amorphous Si3N4 surface with 4.3 NH2 and 4.3 NH groups per nm², surface N atom (bonded to H and 2 Si, and to Ru of the adsorbate; donating an H bond to N; 2.0 Å below the adsorbate-free surface's top heavy atom) beside intact adsorbed RuO4, adsorbate coverage of 0.86 per nm² by HSE06 ΔSCF on r2SCAN+rVV10 geometries (remark: its lab check passed, but had no case like this; one small patch, and a learned potential made the glass; the surface is metastable, as it has a lower form; a bond of the surface opens) → N 1s XPS binding energy referred to the vacuum level of the surface before adsorption and calibrated to a single measured peak 402.06 eV, ΔBE(N 1s) vs. the substrate peak 0.99 eV
OH-terminated α-cristobalite SiO2(101) bearing 4.9 single Si–OH groups per square nanometer, N atom (in a molecule with no bond to the surface; bonded to 3 C; accepting an H bond from O) of intact adsorbed NMe3, adsorbate coverage of 0.61 per nm² by PBEsol ΔSCF on r2SCAN+rVV10 geometries (remark: its lab check passed, but had no case like this) → N 1s XPS binding energy referred to the vacuum level of the surface before adsorption and calibrated to a single measured peak 405.75 eV